compound & symmetry & method & remark & result \\
\hline
tetragonal tungsten bronze K3W5O15 & - & r2SCAN & - & maximum on-site magnetic moment 0.04 μB; μ_0M 0.01 T; absolute spin polarisation at the Fermi level 18 % \\
monoclinic LiNiO2 (lithium nickel dioxide) & C2/m, monoclinic & r2SCAN+U & - & maximum on-site magnetic moment 0.97 μB; μ_0M 0.00 T; energetic preference for ferromagnetism over the lowest-lying alternative ordering -6 meV per magnetic atom \\
monoclinic CsRh3O6 & C2/m, monoclinic & r2SCAN & the magnetic order is undecided & maximum on-site magnetic moment 0.37 μB; μ_0M 0.00 T; absolute spin polarisation at the Fermi level 0.00 %; energetic preference for ferromagnetism over the lowest-lying alternative ordering -2 meV per magnetic atom \\
monoclinic FeZr4Ru3Te4 & Pm, monoclinic & r2SCAN+rVV10 & - & maximum on-site magnetic moment 1.94 μB; μ_0M 0.00 T; absolute spin polarisation at the Fermi level 0.00 %; energetic preference for ferromagnetism over the lowest-lying alternative ordering -69 meV per magnetic atom \\